Relaxed structures from a DFT study of a Si dangling bond (backed by three C) near the interface of nitrided SiO2 on the polar faces of 4H-SiC

They can include metastable forms and reference structures, such as a clean host or a free molecule. Learned potentials proposed many of the starting structures, and made any amorphous part.

A reaction's end (C83H5N14O62Si122, net moment 1 μB), relaxed in r2SCAN:
286
Lattice="11.0972 0 0 -0.4268 11.089 0 -0.4669 -0.38 26.8402" pbc="T T T"
C 7.984 0.7 0.542
C 2.025 2.059 0.712
C 3.288 7.29 0.697
C 0.21 7.949 0.69
C 10.128 2.941 0.795
C 6.34 6.518 0.758
N 5.004 1.38 0.921
C 1.214 5.059 0.863
N 8.373 8.788 0.887
N 5.403 9.567 0.863
N 2.448 10.25 0.939
N 10.541 10.972 0.897
N 7.092 3.609 0.967
N 4.191 4.286 0.972
N 9.25 5.825 1.004
Si 9.726 1.138 1.309
Si 5.026 7.856 1.283
Si 1.994 8.551 1.335
Si 10.045 9.289 1.296
Si 7.1 10.009 1.254
Si 1.575 0.325 1.363
Si 6.681 1.903 1.352
Si 3.756 2.589 1.363
Si 0.762 3.333 1.424
Si 8.775 4.135 1.432
Si 5.841 4.778 1.436
Si 2.942 5.517 1.427
Si 8.049 7.078 1.406
Si 4.138 10.759 1.363
Si -0.159 6.251 1.47
C 1.576 0.381 3.25
C 9.68 1.135 3.213
C 6.708 1.859 3.243
C 4.992 7.775 3.199
C 1.991 8.499 3.231
C 10.124 9.239 3.21
C 7.127 10.031 3.184
C 4.141 10.735 3.25
C 3.71 2.593 3.258
C 0.743 3.335 3.292
C 8.829 4.089 3.299
C 5.854 4.83 3.301
C 2.88 5.566 3.294
C -0.121 6.289 3.319
C 7.978 7.059 3.279
Si 8.837 10.488 3.845
Si 6.274 0.142 3.875
Si 3.285 0.871 3.889
Si 0.297 1.605 3.884
Si 8.405 2.355 3.886
Si 5.423 3.091 3.898
Si 2.452 3.83 3.911
Si 10.544 4.563 3.921
Si 7.556 5.33 3.92
Si 4.581 6.064 3.904
Si 1.589 6.788 3.906
Si 9.688 7.54 3.905
Si 6.699 8.299 3.858
Si 3.708 9.008 3.862
Si 0.719 9.741 3.873
C 6.274 0.139 5.779
C 3.287 0.875 5.786
C 0.298 1.609 5.777
C 8.411 2.352 5.783
C 5.429 3.095 5.788
C 2.445 3.835 5.796
C 10.546 4.57 5.802
C 7.555 5.325 5.804
C 4.577 6.064 5.793
C 1.585 6.791 5.799
C 9.687 7.538 5.794
C 6.693 8.283 5.768
C 3.709 9.005 5.772
C 0.725 9.738 5.773
C 8.835 10.482 5.753
Si 1.578 0.372 6.396
Si 9.689 1.112 6.391
Si 6.705 1.861 6.411
Si 3.724 2.602 6.409
Si 0.733 3.337 6.405
Si 8.832 4.086 6.406
Si 5.849 4.825 6.418
Si 2.873 5.563 6.413
Si -0.13 6.305 6.41
Si 7.977 7.051 6.415
Si 4.993 7.785 6.412
Si 2.005 8.514 6.416
Si 10.115 9.261 6.408
Si 7.128 9.999 6.399
Si 4.138 10.731 6.407
C 1.58 0.37 8.281
C 9.687 1.109 8.276
C 6.702 1.867 8.304
C 3.728 2.607 8.291
C 0.732 3.341 8.29
C 8.825 4.093 8.284
C 5.844 4.825 8.311
C 2.873 5.565 8.297
C -0.137 6.311 8.293
C 7.978 7.049 8.314
C 4.989 7.781 8.309
C 2.001 8.515 8.318
C 10.115 9.265 8.307
C 7.124 9.998 8.299
C 4.136 10.731 8.308
Si -0.12 -0.101 8.936
Si 7.982 0.633 8.928
Si 4.994 1.371 8.934
Si 2.028 2.086 8.89
Si 10.093 2.844 8.871
Si 7.128 3.597 8.933
Si 4.14 4.331 8.947
Si 1.159 5.097 8.897
Si 9.263 5.811 8.935
Si 6.269 6.551 8.939
Si 8.409 8.777 8.936
Si 5.416 9.501 8.938
Si 2.425 10.239 8.95
Si 3.283 7.284 8.951
Si 0.288 8.027 8.95
C 10.085 2.846 10.726
C -0.115 -0.089 10.849
C 7.983 0.64 10.829
C 4.989 1.373 10.832
C 2.036 2.078 10.755
C 7.134 3.605 10.831
C 1.158 5.111 10.765
C 9.265 5.811 10.849
C 6.27 6.553 10.844
C 8.409 8.786 10.84
C 5.408 9.493 10.845
C 4.141 4.333 10.862
C 3.273 7.275 10.862
C 0.274 8.026 10.864
C 2.417 10.232 10.863
Si 0.728 3.34 11.173
Si 9.701 1.157 11.44
Si 6.697 1.88 11.436
Si 8.861 4.067 11.445
Si 7.984 7.056 11.439
Si 7.114 10.013 11.436
Si 1.592 0.404 11.508
Si 3.695 2.601 11.466
Si 5.86 4.825 11.473
Si 2.837 5.547 11.495
Si -0.121 6.285 11.498
Si 4.973 7.76 11.471
Si 1.979 8.501 11.486
Si 10.116 9.287 11.479
Si 4.129 10.735 11.457
C 0.73 3.327 12.902
C 9.715 1.179 13.343
C 6.677 1.894 13.313
C 7.98 7.075 13.337
C 7.104 10.021 13.342
C 3.682 2.615 13.377
C 8.897 4.061 13.371
C 5.901 4.833 13.398
C 2.823 5.508 13.44
C 4.959 7.727 13.414
C 1.958 8.491 13.383
C 10.107 9.318 13.404
C 4.132 10.717 13.356
C 1.589 0.421 13.499
C -0.135 6.259 13.462
Si 6.24 0.181 13.931
Si 0.352 1.83 13.936
Si 8.401 2.368 13.917
Si 2.213 3.737 13.919
Si -0.377 4.384 13.921
Si 7.655 5.327 13.935
Si 6.671 8.288 13.873
Si 3.667 8.995 13.913
Si 8.81 10.569 13.949
Si 3.325 0.894 13.999
Si 5.409 3.129 13.986
Si 9.679 7.59 13.968
Si 4.548 5.957 14.05
Si 1.565 6.735 14.085
Si 0.714 9.758 14.08
C 0.732 3.298 15.225
O 3.629 0.964 15.637
O 8.374 2.207 15.568
O 7.945 5.466 15.561
O 3.517 8.924 15.556
O 8.514 10.726 15.593
N 6.292 0.392 15.702
O 4.615 5.727 15.718
N 9.491 7.777 15.701
N 6.518 8.43 15.744
N 5.374 3.107 15.756
N 0.751 9.423 15.836
N 1.649 6.792 15.877
H 6.041 9.313 15.984
Si 7.917 0.781 16.197
H 5.957 7.679 16.152
H 7.438 8.449 16.195
Si 5.04 1.47 16.295
H 0.717 3.273 16.315
Si 2.151 8.434 16.299
Si 9.017 6.291 16.453
Si 5.021 4.495 16.739
O 10.381 5.433 16.737
Si -0.597 8.768 16.718
Si 0.643 6.249 17.198
O 6.135 5.162 17.735
O 0.051 7.677 17.743
O 7.911 0.875 17.778
O 3.92 3.941 17.836
O 8.227 6.764 17.762
O 2.623 8.429 17.827
O 9.747 9.667 17.837
O 4.904 1.521 17.914
O 1.188 5.651 18.625
Si 6.896 6.32 18.561
O 5.98 7.664 18.685
O 0.305 0.623 18.806
Si 3.998 2.597 18.76
O 2.518 1.992 18.973
Si 10.021 10.461 19.22
Si 7.631 0.39 19.285
O 6.052 10.322 19.308
Si 2.487 8.851 19.369
O 2.105 10.421 19.389
Si 1.734 0.733 19.571
O 9.018 -0.229 19.79
Si 5.557 8.826 19.754
O 7.456 5.797 19.964
Si 0.701 6.37 20.04
O 3.969 8.759 20
O 7.412 1.735 20.145
O 10.157 6.207 20.122
O 1.45 7.833 20.097
O 4.635 2.819 20.218
O -0.37 9.796 20.557
Si 8.832 5.51 20.78
O 8.942 3.882 20.88
O 6.259 8.429 21.141
O 1.407 0.86 21.165
Si 7.923 2.704 21.356
O 1.203 5.648 21.401
Si 5.13 2.619 21.744
Si 0.211 10.664 21.83
O 6.552 3.387 21.907
O 5.444 1.073 22.141
O 8.591 6.137 22.235
O 7.601 10.418 22.15
O 8.653 1.824 22.503
Si 6.615 9.198 22.507
O 3.982 3.119 22.747
O 10.525 0.03 22.77
O 1.27 9.899 22.788
Si 8.971 0.316 23.008
Si 1.297 5.781 23.009
O 5.306 9.804 23.223
O 2.347 6.927 23.442
Si 5.283 0.234 23.52
Si 7.738 6.606 23.508
O 7.344 8.16 23.459
O 1.836 4.372 23.555
O 6.406 5.7 23.664
O -0.099 6.125 23.734
O 3.72 0.227 23.844
Si 3.189 3.657 24.042
Si 2.042 10.358 24.15
O 8.618 -0.007 24.568
O 4.595 7.314 24.671
O 6.145 0.857 24.761
O 4.209 4.674 24.775
Si 5.302 5.86 24.828
O 8.641 6.535 24.822
Si 3 7.526 24.788
O 2.589 9.064 24.921
O 1.508 0.131 25.111
O 2.652 2.525 25.063
Si 10.131 6.046 25.104
O -0.054 2.152 25.199
O 8.274 2.354 25.337
O 9.981 4.461 25.45
Si 7.601 0.855 25.515
Si 1.423 1.649 25.68
Si 9.735 2.904 25.82
O 2.537 6.704 26.114
O -0.279 7.143 26.118
O 6.132 5.872 26.204
H 0.792 4.685 26.613

A reaction's end (C83H5N14O62Si122, net moment 1 μB), relaxed in r2SCAN:
286
Lattice="11.0972 0 0 -0.4268 11.089 0 -0.4669 -0.38 26.8402" pbc="T T T"
C 7.986 0.702 0.545
C 2.027 2.06 0.713
C 3.287 7.288 0.695
C 0.208 7.948 0.685
C 10.13 2.939 0.796
C 6.341 6.515 0.754
N 5.005 1.377 0.923
C 1.215 5.058 0.863
N 8.374 8.786 0.886
N 5.405 9.566 0.865
N 2.449 10.249 0.941
N 10.543 10.971 0.896
N 7.094 3.607 0.97
N 4.193 4.284 0.971
N 9.25 5.824 1.004
Si 9.729 1.135 1.308
Si 5.027 7.852 1.28
Si 1.994 8.55 1.331
Si 10.046 9.288 1.294
Si 7.103 10.007 1.254
Si 1.576 0.324 1.36
Si 6.68 1.902 1.351
Si 3.758 2.588 1.362
Si 0.764 3.332 1.425
Si 8.776 4.135 1.43
Si 5.842 4.776 1.435
Si 2.944 5.514 1.426
Si 8.049 7.076 1.403
Si 4.139 10.758 1.361
Si -0.159 6.25 1.465
C 1.577 0.378 3.249
C 9.683 1.133 3.212
C 6.709 1.856 3.242
C 4.993 7.772 3.196
C 1.992 8.496 3.228
C 10.125 9.238 3.208
C 7.128 10.028 3.184
C 4.141 10.732 3.248
C 3.712 2.591 3.258
C 0.745 3.333 3.291
C 8.831 4.087 3.297
C 5.855 4.827 3.3
C 2.882 5.563 3.293
C -0.12 6.287 3.316
C 7.98 7.056 3.277
Si 8.837 10.486 3.844
Si 6.276 0.139 3.877
Si 3.286 0.869 3.89
Si 0.299 1.604 3.884
Si 8.406 2.352 3.888
Si 5.426 3.089 3.898
Si 2.453 3.828 3.912
Si 10.546 4.56 3.921
Si 7.556 5.328 3.92
Si 4.583 6.062 3.904
Si 1.59 6.786 3.906
Si 9.689 7.538 3.904
Si 6.699 8.297 3.858
Si 3.71 9.005 3.862
Si 0.721 9.738 3.872
C 6.275 0.137 5.779
C 3.289 0.872 5.785
C 0.299 1.606 5.776
C 8.411 2.35 5.782
C 5.431 3.092 5.787
C 2.446 3.833 5.795
C 10.547 4.568 5.8
C 7.556 5.324 5.801
C 4.579 6.062 5.791
C 1.586 6.79 5.796
C 9.687 7.536 5.79
C 6.694 8.282 5.767
C 3.71 9.003 5.77
C 0.725 9.735 5.77
C 8.835 10.479 5.751
Si 1.58 0.369 6.395
Si 9.689 1.109 6.391
Si 6.706 1.859 6.413
Si 3.726 2.599 6.409
Si 0.734 3.334 6.405
Si 8.832 4.083 6.405
Si 5.851 4.823 6.418
Si 2.875 5.562 6.412
Si -0.129 6.303 6.408
Si 7.978 7.049 6.415
Si 4.994 7.783 6.414
Si 2.006 8.512 6.418
Si 10.116 9.257 6.408
Si 7.128 9.998 6.402
Si 4.14 10.728 6.409
C 1.583 0.365 8.277
C 9.688 1.104 8.271
C 6.705 1.862 8.303
C 3.731 2.603 8.288
C 0.735 3.336 8.287
C 8.826 4.089 8.278
C 5.846 4.821 8.307
C 2.876 5.561 8.291
C -0.135 6.309 8.286
C 7.98 7.045 8.309
C 4.991 7.777 8.307
C 2.003 8.512 8.316
C 10.117 9.26 8.303
C 7.126 9.994 8.298
C 4.138 10.727 8.306
Si -0.118 -0.106 8.933
Si 7.985 0.629 8.932
Si 4.996 1.366 8.937
Si 2.033 2.079 8.886
Si 10.092 2.838 8.865
Si 7.129 3.593 8.934
Si 4.143 4.327 8.946
Si 1.161 5.095 8.889
Si 9.265 5.806 8.932
Si 6.272 6.546 8.942
Si 0.29 8.022 8.949
Si 8.411 8.772 8.939
Si 5.419 9.496 8.943
Si 3.285 7.279 8.951
Si 2.429 10.236 8.951
C 2.043 2.069 10.748
C 10.084 2.836 10.715
C -0.111 -0.097 10.84
C 7.986 0.634 10.829
C 4.991 1.367 10.833
C 7.135 3.598 10.83
C 1.161 5.107 10.751
C 9.268 5.803 10.837
C 6.274 6.545 10.839
C 8.413 8.779 10.835
C 5.412 9.485 10.843
C 4.146 4.329 10.856
C 3.275 7.27 10.856
C 0.276 8.018 10.86
C 2.422 10.23 10.864
Si 0.729 3.335 11.154
Si 9.706 1.145 11.438
Si 6.698 1.873 11.443
Si 8.863 4.065 11.438
Si 7.987 7.051 11.448
Si 1.588 0.396 11.502
Si 3.703 2.601 11.464
Si 5.865 4.824 11.482
Si 2.841 5.541 11.488
Si -0.125 6.277 11.491
Si 4.981 7.751 11.485
Si 1.982 8.495 11.485
Si 10.115 9.281 11.48
Si 7.118 10 11.457
Si 4.139 10.727 11.462
C 0.731 3.328 12.879
C 9.722 1.172 13.338
C 6.681 1.884 13.314
C 7.989 7.067 13.319
C 7.108 10.003 13.344
C 3.687 2.612 13.375
C 8.898 4.051 13.353
C 5.904 4.834 13.401
C 2.82 5.502 13.424
C 4.955 7.719 13.396
C 1.964 8.485 13.371
C 10.11 9.314 13.396
C 4.135 10.713 13.355
C 1.591 0.417 13.495
C -0.133 6.255 13.451
Si 0.355 1.839 13.903
Si 8.404 2.362 13.928
Si 2.21 3.737 13.893
Si -0.379 4.382 13.905
Si 7.664 5.334 13.94
Si 3.681 8.982 13.916
Si 8.798 10.556 13.949
Si 6.256 0.157 13.952
Si 3.332 0.889 14.011
Si 5.421 3.129 13.994
Si 9.67 7.586 13.969
Si 6.667 8.259 13.984
Si 4.547 5.963 14.055
Si 1.566 6.731 14.084
Si 0.719 9.745 14.07
C 0.732 3.299 15.2
O 8.001 5.409 15.549
O 3.503 8.927 15.549
O 3.636 0.969 15.638
O 8.388 2.201 15.57
O 8.549 10.748 15.591
N 6.298 0.419 15.698
O 4.512 5.669 15.696
N 9.511 7.778 15.691
N 6.506 8.156 15.678
N 5.372 3.108 15.758
N 0.756 9.427 15.819
N 1.643 6.794 15.867
H 5.585 8.298 16.07
Si 7.917 0.769 16.203
Si 5.054 1.471 16.299
H 0.716 3.274 16.289
Si 2.146 8.433 16.296
H 7.202 8.575 16.283
Si 9.001 6.306 16.445
Si 5.002 4.501 16.733
O 10.38 5.443 16.714
Si -0.591 8.773 16.706
Si 0.631 6.252 17.187
O 6.117 5.185 17.708
O 0.054 7.684 17.734
H 7.592 9.336 17.701
O 7.903 0.895 17.785
O 3.915 3.936 17.842
O 8.254 6.742 17.785
O 2.618 8.427 17.823
O 9.829 9.717 17.833
O 4.904 1.52 17.918
Si 6.879 6.345 18.529
O 1.177 5.655 18.617
O 5.963 7.679 18.711
Si 4.004 2.597 18.764
O 0.274 0.69 18.875
O 2.523 1.999 18.992
Si 10.023 10.487 19.237
Si 7.616 0.388 19.285
Si 2.468 8.859 19.36
O 2.063 10.425 19.363
O 6.003 10.359 19.358
Si 1.729 0.75 19.593
O 8.993 -0.269 19.777
Si 5.533 8.842 19.765
O 7.427 5.801 19.945
Si 0.686 6.378 20.027
O 3.942 8.778 20.009
O 10.144 6.215 20.115
O 1.429 7.842 20.091
O 7.426 1.733 20.157
O 4.646 2.816 20.222
O -0.375 9.818 20.576
Si 8.805 5.523 20.753
O 8.934 3.896 20.877
O 1.446 0.856 21.199
O 6.231 8.449 21.16
Si 7.928 2.712 21.357
O 1.196 5.658 21.392
Si 5.135 2.618 21.747
Si 0.219 10.671 21.848
O 6.556 3.384 21.921
O 5.44 1.073 22.155
O 8.575 6.151 22.216
O 7.607 10.427 22.164
O 8.663 1.839 22.511
Si 6.614 9.211 22.517
O 10.534 0.048 22.789
O 3.986 3.119 22.751
O 1.264 9.889 22.811
Si 8.977 0.329 23.012
Si 1.296 5.785 22.996
O 5.317 9.814 23.261
O 2.348 6.926 23.443
Si 5.281 0.242 23.536
O 1.835 4.375 23.547
Si 7.732 6.613 23.493
O 7.344 8.168 23.466
O 6.398 5.708 23.66
O -0.097 6.127 23.729
O 3.719 0.225 23.866
Si 3.186 3.662 24.036
Si 2.041 10.353 24.164
O 8.62 0.009 24.576
O 4.593 7.317 24.692
O 6.138 0.876 24.778
O 4.203 4.679 24.778
Si 5.3 5.861 24.826
O 8.637 6.526 24.81
Si 2.996 7.522 24.79
O 2.583 9.059 24.94
O 1.508 0.129 25.127
O 2.648 2.533 25.064
Si 10.129 6.048 25.093
O -0.054 2.154 25.205
O 8.27 2.368 25.347
Si 7.598 0.867 25.515
O 9.988 4.465 25.457
Si 1.424 1.652 25.679
Si 9.736 2.909 25.818
O 2.529 6.697 26.117
O -0.286 7.144 26.115
O 6.134 5.862 26.204
H 0.794 4.684 26.613

A reaction's end (C83H5N14O62Si122, net moment 1 μB), relaxed in r2SCAN:
286
Lattice="11.0972 0 0 -0.4268 11.089 0 -0.4669 -0.38 26.8402" pbc="T T T"
C 7.985 0.7 0.542
C 2.025 2.059 0.712
C 3.288 7.29 0.697
C 0.21 7.949 0.69
C 10.128 2.941 0.795
C 6.34 6.518 0.758
N 5.004 1.38 0.921
C 1.214 5.059 0.863
N 8.373 8.788 0.887
N 5.403 9.567 0.863
N 2.448 10.25 0.939
N 10.542 10.972 0.897
N 7.092 3.609 0.967
N 4.191 4.287 0.972
N 9.25 5.825 1.004
Si 9.726 1.138 1.309
Si 5.027 7.856 1.283
Si 1.994 8.551 1.335
Si 10.045 9.289 1.296
Si 7.1 10.009 1.254
Si 1.575 0.325 1.363
Si 6.681 1.903 1.352
Si 3.756 2.589 1.363
Si 0.762 3.333 1.424
Si 8.775 4.135 1.432
Si 5.841 4.778 1.436
Si 2.942 5.517 1.427
Si 8.049 7.078 1.406
Si 4.138 10.759 1.363
Si -0.158 6.251 1.47
C 1.576 0.381 3.25
C 9.68 1.135 3.213
C 6.708 1.859 3.243
C 4.992 7.775 3.199
C 1.991 8.499 3.231
C 10.124 9.239 3.21
C 7.127 10.031 3.184
C 4.141 10.735 3.25
C 3.71 2.593 3.258
C 0.743 3.335 3.291
C 8.829 4.089 3.299
C 5.854 4.83 3.301
C 2.88 5.566 3.294
C -0.121 6.289 3.319
C 7.978 7.059 3.279
Si 8.837 10.488 3.845
Si 6.274 0.142 3.874
Si 3.285 0.871 3.889
Si 0.297 1.605 3.883
Si 8.405 2.355 3.886
Si 5.424 3.091 3.898
Si 2.452 3.83 3.911
Si 10.544 4.563 3.921
Si 7.556 5.33 3.92
Si 4.581 6.064 3.904
Si 1.589 6.788 3.906
Si 9.688 7.54 3.905
Si 6.699 8.299 3.858
Si 3.708 9.008 3.862
Si 0.719 9.741 3.873
C 6.274 0.139 5.779
C 3.287 0.875 5.786
C 0.298 1.609 5.777
C 8.411 2.353 5.783
C 5.429 3.095 5.788
C 2.445 3.835 5.796
C 10.547 4.57 5.802
C 7.555 5.325 5.804
C 4.577 6.064 5.793
C 1.585 6.791 5.799
C 9.687 7.538 5.794
C 6.693 8.283 5.768
C 3.709 9.005 5.772
C 0.725 9.738 5.773
C 8.835 10.482 5.753
Si 1.578 0.373 6.396
Si 9.689 1.112 6.391
Si 6.705 1.861 6.411
Si 3.724 2.602 6.409
Si 0.733 3.337 6.405
Si 8.832 4.086 6.405
Si 5.849 4.825 6.418
Si 2.873 5.563 6.413
Si -0.13 6.305 6.41
Si 7.977 7.051 6.415
Si 4.993 7.785 6.412
Si 2.005 8.514 6.416
Si 10.115 9.261 6.408
Si 7.128 9.999 6.399
Si 4.139 10.731 6.407
C 1.58 0.37 8.281
C 9.687 1.109 8.276
C 6.702 1.867 8.304
C 3.728 2.607 8.291
C 0.732 3.341 8.29
C 8.825 4.094 8.284
C 5.844 4.825 8.311
C 2.873 5.565 8.297
C -0.137 6.311 8.293
C 7.978 7.049 8.314
C 4.989 7.781 8.309
C 2.001 8.515 8.318
C 10.115 9.265 8.307
C 7.124 9.998 8.299
C 4.136 10.731 8.308
Si -0.12 -0.1 8.936
Si 7.982 0.633 8.928
Si 4.994 1.371 8.934
Si 2.028 2.086 8.89
Si 10.093 2.844 8.871
Si 7.128 3.597 8.933
Si 4.14 4.331 8.947
Si 1.159 5.097 8.897
Si 9.263 5.811 8.935
Si 6.269 6.551 8.939
Si 8.409 8.777 8.936
Si 5.416 9.501 8.938
Si 2.425 10.239 8.95
Si 3.283 7.284 8.951
Si 0.288 8.027 8.95
C 10.085 2.846 10.725
C -0.115 -0.089 10.849
C 7.983 0.64 10.829
C 4.989 1.373 10.832
C 2.036 2.078 10.755
C 7.134 3.605 10.831
C 1.158 5.111 10.766
C 9.265 5.811 10.848
C 6.27 6.553 10.843
C 8.409 8.786 10.84
C 5.408 9.493 10.845
C 4.142 4.334 10.862
C 3.273 7.275 10.862
C 0.274 8.027 10.864
C 2.417 10.232 10.863
Si 0.728 3.34 11.173
Si 9.701 1.157 11.44
Si 6.697 1.88 11.436
Si 8.861 4.067 11.445
Si 7.984 7.056 11.439
Si 7.114 10.013 11.436
Si 1.592 0.405 11.508
Si 3.695 2.601 11.466
Si 5.86 4.825 11.473
Si 2.837 5.547 11.495
Si -0.121 6.285 11.498
Si 4.973 7.76 11.471
Si 1.979 8.501 11.486
Si 10.116 9.287 11.479
Si 4.129 10.735 11.457
C 0.73 3.327 12.902
C 9.715 1.179 13.343
C 6.677 1.894 13.313
C 7.98 7.075 13.337
C 7.104 10.021 13.342
C 3.682 2.615 13.378
C 8.897 4.061 13.371
C 5.901 4.833 13.398
C 2.823 5.508 13.44
C 4.96 7.727 13.414
C 1.958 8.491 13.383
C 10.107 9.318 13.404
C 4.132 10.717 13.356
C 1.589 0.421 13.498
C -0.135 6.259 13.462
Si 6.24 0.181 13.931
Si 0.352 1.83 13.936
Si 8.401 2.368 13.917
Si 2.213 3.737 13.919
Si -0.377 4.384 13.921
Si 7.655 5.327 13.935
Si 6.671 8.288 13.872
Si 3.667 8.995 13.913
Si 8.81 10.569 13.949
Si 3.325 0.895 13.999
Si 5.409 3.129 13.986
Si 9.679 7.59 13.968
Si 4.548 5.957 14.05
Si 1.565 6.735 14.085
Si 0.714 9.758 14.08
C 0.731 3.298 15.225
O 3.629 0.964 15.637
O 8.374 2.207 15.568
O 7.945 5.466 15.561
O 3.517 8.924 15.556
O 8.514 10.726 15.593
N 6.292 0.392 15.702
O 4.615 5.727 15.718
N 9.491 7.777 15.7
N 6.519 8.43 15.744
N 5.374 3.107 15.756
N 0.751 9.423 15.836
N 1.649 6.792 15.878
H 6.042 9.313 15.983
Si 7.917 0.781 16.197
H 5.958 7.68 16.152
H 7.438 8.448 16.195
Si 5.04 1.469 16.295
H 0.717 3.273 16.315
Si 2.151 8.434 16.299
Si 9.017 6.291 16.453
Si 5.021 4.495 16.738
O 10.381 5.434 16.737
Si -0.597 8.768 16.718
Si 0.643 6.249 17.198
O 6.136 5.162 17.735
O 0.051 7.677 17.743
O 7.911 0.875 17.778
O 3.92 3.941 17.835
O 8.226 6.765 17.761
O 2.623 8.43 17.827
O 9.747 9.668 17.837
O 4.904 1.521 17.914
O 1.188 5.651 18.625
Si 6.896 6.32 18.561
O 5.979 7.664 18.686
O 0.306 0.623 18.805
Si 3.998 2.597 18.76
O 2.518 1.992 18.974
Si 10.021 10.461 19.22
Si 7.632 0.39 19.286
O 6.052 10.321 19.308
Si 2.488 8.851 19.369
O 2.106 10.421 19.39
Si 1.734 0.734 19.571
O 9.019 -0.229 19.79
Si 5.557 8.826 19.754
O 7.456 5.797 19.963
Si 0.701 6.37 20.04
O 3.97 8.76 20
O 7.413 1.735 20.145
O 10.157 6.207 20.122
O 1.45 7.833 20.097
O 4.636 2.82 20.217
O -0.37 9.797 20.556
Si 8.832 5.51 20.78
O 8.943 3.882 20.881
O 6.26 8.429 21.141
O 1.407 0.861 21.165
Si 7.923 2.704 21.356
O 1.204 5.648 21.401
Si 5.13 2.62 21.744
Si 0.212 10.664 21.83
O 6.552 3.387 21.907
O 5.444 1.074 22.14
O 8.591 6.139 22.235
O 7.601 10.418 22.15
O 8.653 1.824 22.503
Si 6.615 9.198 22.507
O 3.982 3.119 22.747
O 10.525 0.03 22.77
O 1.27 9.899 22.788
Si 8.971 0.315 23.008
Si 1.297 5.781 23.009
O 5.306 9.804 23.223
O 2.346 6.928 23.442
Si 5.283 0.235 23.52
Si 7.737 6.606 23.508
O 7.343 8.16 23.459
O 1.836 4.372 23.555
O 6.406 5.7 23.664
O -0.099 6.125 23.733
O 3.72 0.228 23.844
Si 3.188 3.657 24.042
Si 2.042 10.358 24.15
O 8.618 -0.008 24.568
O 4.595 7.314 24.671
O 6.145 0.857 24.761
O 4.209 4.674 24.775
Si 5.302 5.86 24.827
O 8.641 6.535 24.822
Si 3 7.526 24.787
O 2.59 9.064 24.921
O 1.508 0.13 25.111
O 2.652 2.525 25.062
Si 10.131 6.046 25.103
O -0.054 2.152 25.199
O 8.274 2.354 25.337
O 9.981 4.461 25.449
Si 7.602 0.855 25.515
Si 1.423 1.649 25.68
Si 9.736 2.903 25.82
O 2.537 6.705 26.114
O -0.279 7.142 26.118
O 6.132 5.872 26.204
H 0.792 4.685 26.613
